{"formula": "C4 O1 S5", "sg": "Pc", "case": "2 GPa", "xc": "vdW-DF-cx", "hole effective mass m_h* harmonically averaged over directions [m0]": 1.588}
{"formula": "Cr1 Se4 Ta2", "sg": "C2/m", "xc": "DFT-PBEsol", "mass density [g cm⁻³]": 9.206, "mean nearest-neighbor separation [Å]": 2.546, "length of lattice vector a [Å]": 13.49, "cell length b [Å]": 3.455, "lattice parameter c [Å]": 6.259, "conventional-cell β [deg]": 115.5}
{"formula": "As3 Au1 Ca2 Cu4", "sg": "P-4m2", "case": "-1.2% biaxial strain parallel to (001)", "xc": "PET-OMAD-S (machine-learned potential)", "strain energy [meV/atom]": 1.495, "direction-averaged in-plane stress σ_ip (positive for tension) [GPa]": -1.193}
{"formula": "C22H15Cl2O6P", "sg": "P1", "xc": "SevenNet-0+D3(BJ) (machine-learned potential)", "formation enthalpy [eV atom⁻¹]": -0.3}
{"formula": "CoPtSi", "sg": "P4/nmm", "case": "-1.5% uniaxial strain along [001]", "xc": "DFT-r2SCAN", "average strain perpendicular to the loading direction [%]": 0.600}
{"formula": "Ni1 S2", "sg": "P63mc", "xc": "rVV10", "density of states within about 0.2 eV of the Fermi energy [states/eV per atom]": 0.386}
{"formula": "Pb4 Se2 Sn3 Te5", "sg": "R3m", "xc": "DFT-PBEsol", "average volume per atom [Å^3/atom]": 31}
{"formula": "BaFe4O7", "sg": "P63/m", "case": "+2.25% uniaxial strain along [1-100], other dimensions held", "xc": "PBEsol+DMFT", "remark": "not the ground state", "largest screened d-shell local moment in the paramagnetic phase [μ_B]": 4.731, "largest instantaneous d-shell magnetic moment [μ_B]": 4.756}
{"formula": "ZnSn2Se3", "sg": "I4/mmm", "case": "on the lattice of CdSn2Se3", "xc": "DFT (LDA)", "density of states within about 0.2 eV of the Fermi energy [states/eV per atom]": 0.146}
{"formula": "Ti3ZrS3Se5", "sg": "Cm", "xc": "HSE06+D3(BJ)", "remark": "doubtful", "theoretical E_g [eV]": 0.4}
{"formula": "S1 Si1", "sg": "Cmc21", "case": "+2.25% [100] uniaxial strain, lateral dimensions fixed", "xc": "HSE06+D3(BJ)", "remark": "doubtful: the cells may differ in a second way, such as a distortion that only some of them made, so their differences needn't come from the stated change", "theoretical E_g [eV]": 0.7}
{"formula": "Nb3 S10 V1", "sg": "Pm", "xc": "PET-MAD-S 1.6+D3(BJ) (machine-learned potential)", "remark": "without LO-TO splitting", "highest phonon wavenumber at q = 0 (without LO–TO splitting) [cm^-1]": 603}
{"formula": "Hf2 O9 Pb1 Sr3", "sg": "P-3m1", "xc": "DFT-r2SCAN", "average volume per atom [Å^3/atom]": 14}
{"formula": "Ti3SbO2", "sg": "P-3m1", "xc": "OFR2", "formation enthalpy [eV atom⁻¹]": -1.6}
{"formula": "ordered Si1.5Ge0.5C", "sg": "Cmc21", "case": "+0.5% axial strain in the [100] direction", "xc": "DFT-r2SCAN", "hole effective mass m_h* harmonically averaged over directions [m0]": 0.595, "strain energy [meV/atom]": 0.328, "uniaxial stress σ (positive in tension) [GPa]": 1.645}
{"formula": "Ba3 Cu6 Ge2 Si1", "sg": "C2/c", "xc": "HSEsol", "theoretical E_g [eV]": 0.0}